r²SCAN run on trigonal BaCaO6Os in P312, trigonal finished: calculated spin-orbit-corrected direct band-gap energy = 1.49 eV
r2SCAN+rVV10 run on tetragonal AuCl2Rb3 in I4/mmm, tetragonal finished: calculated spin-orbit-corrected direct band-gap energy = 3.03 eV
r2SCAN+rVV10 run on monoclinic I6K3LiTl2 in C2/m, monoclinic finished: calculated spin-orbit-corrected direct band-gap energy = 3.30 eV
r²SCAN run on Na2Te2O7 in Imma finished: calculated spin-orbit-corrected direct band-gap energy = 1.63 eV